First-principles data

CoNi2Ga in P4/mmm by SCAN+rVV10 (remark: doubtful: it includes the strain energy of another functional's geometry) => formation energy referenced to the Pm-3m phases of Co3Ga and Ni3Ga -26.44 meV per atom